At the DFT-PBEsol level, SnGe11Si4 (P1) shows a DOS within ~0.4 eV of E_F of 0.077 states/eV per atom. According to DFT-PBEsol, the (110) surface of Fe2CoNi (Pmmm) (6.1 Å film) has a DOS within ~0.2 eV of E_F of 1.127 states/eV per atom, a spin polarization P close to the Fermi level of -63.65 % and a maximum local spin moment of 2.703 μB. According to r2SCAN+D3(BJ), a 2D form of kaolinite H4Al2Si2O9 (thickness of 2 layers) has a distance between the outermost atomic planes of 12.33 Å and a mean layer spacing of 7.072 Å. According to PET-OMat-S+D3(BJ) (machine-learned potential), monoclinic Sn3GeS4Se4 (Pm) (remark: without LO-TO splitting) has a highest optical phonon frequency at Γ of 320 1/cm. According to AM05, iron on the germanium site (Fe_Ge) in A15 Nb3Ge (sublattice concentration 1/8) (remark: doubtful: it includes the strain energy of another functional's geometry) has an energy of substitution of 1.19 eV. At the DFT (LDA) level, sodium on the lead site (Na_Pb) in beta-PbO (sublattice concentration 1/16) (remark: doubtful: the moment doesn't fit the electron count, so bands are partly filled on this k-mesh) shows a net spin magnetization integrated over the cell of 0.542 μB and a maximum local spin moment of 0.056 μB. At the HSE12 level, a slab model of the (11-20) surface of TiNaS2 (ca. 10 Å thick, outermost sodium exchanged for potassium) shows a calculated electronic band gap of 0.00 eV. At the DFT-PBEsol level, a (100) film of BaNi2Si (about 10 Å thick, with Ca for the outermost Ba) shows a workfunction of 3.70 eV. According to DFT-HSE06, the (010) monoclinic SnZn2As3 surface (Cc) (slab thickness = 18.3 Å) has a workfunction of 5.60 eV. At the HISS level, copper on the rhodium site (Cu_Rh) in cubic Co3Rh (Pm-3m) (sublattice concentration 1/8) shows a DOS within ~0.4 eV of E_F of 0.368 states/eV per atom, a spin polarization P close to the Fermi level of -45.57 %, a net spin magnetization integrated over the cell of 53.63 μB and a maximum local spin moment of 2.150 μB. According to optB86b-vdW, trigonal SnAuNiSb (P3m1) (remark: doubtful: it includes the strain energy of another functional's geometry) has an E_form of -0.22 eV/atom. At the DFT-PBEsol level, the neutral tellurium vacancy (V_Te) in a sheet of TeAsCl (36 atoms/cell) shows a distance between the outermost atomic planes of 3.269 Å, an average outward breathing displacement of the defect's nearest neighbours of -0.151 Å and a maximum host-atom displacement of 0.479 Å. According to DFT (LDA), the neutral tellurium vacancy (V_Te) (site 5 of 6) in rhombohedral Cd7STe6 (R3m) (42-atom host supercell, chemical potentials taken from the elemental phases) (remark: doubtful: it includes the strain energy of another functional's geometry) has a ΔE_f of 2.99 eV. At the DFT-PBEsol level, bismuth on the tellurium site (Bi_Te) in monoclinic InNaSeTe (Cc) (sublattice concentration 1/8) shows a mean distance between the dopant and its 4 nearest neighbours of 3.092 Å and a per-atom volume change ΔV/V_0 of -2.777 %. According to vdW-DF-cx, trigonal Nb3TiC2P2 (P3m1) (remark: doubtful: it includes the strain energy of another functional's geometry) has an E_form of -0.98 eV/atom. According to r2SCAN+D3(BJ), a neutral hydrogen self-interstitial (H_i) in monoclinic RbH4VO2F4 (C2/c) (24 atoms/cell) has a net spin magnetization integrated over the cell of 5 μB and a maximum local spin moment of 2.153 μB.